CaCuOTe (space group Pmmm)
functional: PBEsol
density of states within about 0.2 eV of the Fermi level: 0.437 states/eV per atom
mean Fermi velocity: 3.961 10⁵ m/s

Ti4MoN5 (space group R-3m)
functional: PBE
density of states within about 0.2 eV of the Fermi level: 0.422 states/eV per atom

RuAu4 (space group R-3m)
functional: r2SCAN
theoretical band gap: 0.00 eV

Al2PAs (space group R3m), +1% biaxial strain in the (0001) plane, other dimensions held
functional: r2SCAN+D3(BJ)
theoretical band gap: 1.79 eV